First-principles data

ordered Ga$_{0.25}$Al$_{0.75}$ (Pm$\bar{3}$m, #221) (spin-orbit: if heavy) was studied in DFT (r2SCAN), where its logarithmic mean energy of the phonons that couple in r2SCAN, with any correction for spin-orbit coupling equals 19.1 meV, its London penetration depth without defects in r2SCAN, with any correction for spin-orbit coupling equals 20 nm, its coherence length without defects in r2SCAN, with any correction for spin-orbit coupling equals 747 nm, its spread of the superconducting gap over the Fermi surface in r2SCAN, with any correction for spin-orbit coupling equals 35 % and its product of λ and the phonons' mean square energy in r2SCAN, with any correction for spin-orbit coupling equals 314 meV².
MnFeNi2B4 (Pmm2) was studied in DFT (r2SCAN) (remark: the magnetic order is undecided), where its largest atomic moment equals 2.09 μB, its magnetisation equals 0.00 T, its size of the spin polarisation at Fermi level equals 0.00 % and its lead of parallel spins over the best other order equals -11.7 meV per magnetic atom.
Ir4Si3As (Cmc21) was studied in r²SCAN, from the Fermi surface, where its mean plasma frequency equals 3.34 eV.
Within hybrid DFT (HSE06), CdZnTeBr$_{2}$ (Imm2, #44) is found to have a theoretical band gap of 2.21 eV.
Within DFT (r2SCAN), half-Heusler MnCoSb (F$\bar{4}$3m, #216) is found to have a density of 7.84 g/cm³, an energy above competing phases of 48 meV/atom, a cohesive energy of 3.64 eV/atom and a states at Fermi level of 0.68 per eV per atom.
Within DFT-PBEsol, MgTi4N4 (I4/mmm) is found to have a bulk modulus of 207 GPa.
cesium magnesium iodide (CsMgI$_{3}$) (P6$_{3}$/mmc, #194) was studied in r²SCAN+rVV10, where its volume equals 40.1 Å³/atom.
Within r²SCAN+rVV10, TiP$_{2}$O$_{7}$ (Pba2, #32) is found to have an energy of formation of -2.61 eV/atom.
Within DFT (r2SCAN), a K$_{3}$TaNb$_{2}$O$_{6}$(BO$_{3}$)$_{2}$(0 0 1) slab (Cm, #8) is found to have a surface energy of 0.74 J/m2.
intermetallic CaAl (Cmcm, #63) was studied in DFT (r2SCAN), where its ratio of the second-greatest to the greatest of the three principal plasma energies equals 0.48, its share of sunlight that a flat surface absorbs equals 38 %, its plasmonic quality −ε1/ε2 at 1064 nm equals 0.00, its reflectance at 1064 nm equals 67 % and its contrast of the reflectance between polarisations at 1064 nm equals 32 points.
Within DFT (r2SCAN), silver bismuth copper oxide (AgBi$_{2}$Cu$_{3}$O$_{7}$) (P2/m, #10) is found to have a density of 8.05 g/cm³, an energy above competing phases of 97 meV/atom, a cohesive energy of 3.81 eV/atom and a states at Fermi level of 0.11 per eV per atom.
lithium lutetium molybdenum oxide (LiLuMo$_{2}$O$_{8}$) (I$\bar{4}$, #82) was studied in DFT (r2SCAN), where its density equals 5.89 g/cm³, its energy above competing phases equals 9 meV/atom and its cohesive energy equals 5.91 eV/atom.
AgGaTeS (Cc, #9) was studied in DFT (r2SCAN), where its energy of formation equals -0.46 eV/atom.
Within rev-vdW-DF2, yttrium aluminum carbide (YAlC) (Cmcm, #63) is found to have a density of 4.37 g/cm³, an energy above competing phases of -14 meV/atom and a states at Fermi level of 0.13 per eV per atom.
SrSe3 (P4/n) was studied in r²SCAN+rVV10, where its density equals 5.24 g/cm³, its energy above competing phases equals 50 meV/atom and its cohesive energy equals 3.66 eV/atom.
PbSn$_{2}$GeTe$_{4}$ (Cm, #8) (temperature: 600, bands: hse06, doping: 19) was studied in Boltzmann transport at a constant relaxation time (r²SCAN's bands fitted to HSE06's, with spin-orbit coupling), where its Seebeck coefficient with 10¹⁹ holes per cm³ at 600 K from the bands alone equals 372 μV/K, its conductivity mass with 10¹⁹ holes per cm³ at 600 K equals 0.17 mₑ, its complexity factor with 10¹⁹ holes per cm³ at 600 K equals 12.4, its peak power factor with holes at 600 K for 10 fs equals 65.3 μW/(cm K²), its peak power factor with holes at 600 K for 10 fs along the best axis equals 79.4 μW/(cm K²) and its ratio of the best axis's peak power factor with holes at 600 K to the worst axis's at that doping equals 1.8.
TiN$_{2}$O$_{2}$F$_{6}$ (P$\bar{3}$m1, #164) was studied in r²SCAN+rVV10, where its volume equals 12.8 Å³/atom.
an intermetallic Li$_{3}$Pt$_{4}$Al(2 1 1) slab (Im$\bar{3}$m, #229) was studied in DFT (r2SCAN), where its surface energy equals 1.77 J/m2.
BaSrScGaO5 (C2) (temperature: 300) was studied in hybrid DFT (HSE06), where its lattice thermal conductivity along c at 300 K by the Boltzmann equation in HSE06 equals 2.32 W/(m K).
Within HSE06+D3, potassium cadmium gallium telluride (KCd$_{2}$GaTe$_{4}$) (I$\bar{4}$2m, #121) is found to have a net moment of 0.00 μB/atom.
ZnPbP8 (P4/nmm) (temperature: 600, bands: hse06, carriers: holes, doping: 19) was studied in phonons at Γ and the response to a field (r²SCAN), where its static permittivity, as AMSET was given it equals 20.8 and its polar phonon's effective energy equals 14 meV.
Pd$_{2}$B$_{2}$O$_{5}$ (Pmma, #51) was studied in hybrid DFT (HSE06), where its theoretical band gap equals 2.35 eV.
Within r²SCAN+rVV10, C11H9BN2F4 (P1) is found to have a shear modulus of 5 GPa and a Young's modulus of 12 GPa.
W$_{2}$P$_{4}$TeSe$_{3}$ (Pm, #6) was studied in r²SCAN+rVV10, where its volume equals 21.9 Å³/atom.